formula & symmetry & theory & remark & E$_{mix}$ (ref. MoS$_{2}$ and NbS$_{2}$, both R3m) [meV atom⁻¹] \\
\hline
Mo$_{3}$NbS$_{8}$ & No. 160 & r2SCAN+D3(BJ) & doubtful: the cell and its end members may not have kept one structure & -0.342 \\